Gallium substituting for cadmium (Ga(Cd)) in rhombohedral ordered Cd₀.₂₅Zn₀.₇₅Te (R3m) (1 out of 4) was studied in DFT (PBEsol), where its substitution energy E_sub equals 0.88 eV.
Zinc substituting for gallium (Zn(Ga)) (site 1 of 2) in triclinic Ga₂MnS₃Te (P1) (1 out of 10) was studied in hybrid DFT (HSE06), where its substitution energy E_sub equals 0.96 eV.
Bromine substituting for nitrogen (Br(N)) in zinc-blende indium(III) nitride (1 out of 16) was studied in optB86b-vdW (remark: doubtful: it includes the strain energy of another functional's geometry), where its substitution energy E_sub equals 0.88 eV.
Within MACE-MPA-0 (machine-learned potential), silicon substituting for antimony (Si(Sb)) (6-fold site) in a sheet of Bi₂Sb₂S₃Se₃ (1 out of 12) is found to have a substitution energy E_sub of -0.80 eV.
Within AM05, tin substituting for antimony (Sn(Sb)) (next to 4 Ga and 2 Sb) in orthorhombic ordered In₀.₄Ga₀.₆Sb (F222) (1 out of 15) (remark: doubtful: it includes the strain energy of another functional's geometry) is found to have a substitution energy E_sub of 0.06 eV.
Within DFT (PBEsol), Ge substituting for Al in RuAl2 (I4/mmm) (1 in 32) is found to have a substitution energy E_sub of 0.69 eV.
Within hybrid DFT (HSE06), germanium substituting for manganese (Ge(Mn)) in orthorhombic Al₆Mn (Cmcm) (1 out of 6) is found to have a substitution energy E_sub of 1.37 eV.
Iridium substituting for ruthenium (Ir(Ru)) in triclinic Ru₂La₅ (P1̄) (1 out of 8) was studied in DFT (r2SCAN), where its substitution energy E_sub equals -1.13 eV.
Sc substituting for Y in YZr4Ru5 (P4/mmm) (1 in 4) was studied in rev-vdW-DF2 (remark: doubtful: it includes the strain energy of another functional's geometry), where its substitution energy E_sub equals -0.48 eV.
Within optB86b-vdW, iridium substituting for aluminum (Ir(Al)) in 211 MAX phase AlTi₂C (1 out of 8) (remark: doubtful: it includes the strain energy of another functional's geometry) is found to have a substitution energy E_sub of 0.57 eV.
Within DFT (PBEsol), Zr substituting for Pt in Pt2Al3 (P-3m1) (1 in 18) is found to have a substitution energy E_sub of 4.38 eV.
Nitrogen substituting for oxygen (N(O)) in orthorhombic Cu₂OCl₂ (Fddd) (1 out of 6) was studied in DFT (PBEsol), where its substitution energy E_sub equals 2.61 eV.